| Formula | Space group | Functional | Calculated band-gap energy [eV] |
|---|---|---|---|
| RaAl2H6 | R3m, rhombohedral | HSE06 hybrid DFT | 2.77 |
| TaHf2MoCo2 | Fmm2, orthorhombic | HSE06 hybrid DFT | 0.00 |
| Mg3Cd2HgTe6 | P3m1, trigonal | B3LYP | 1.72 |
| Li2ZnSnTe4 | I-42m | r²SCAN50 | 3.41 |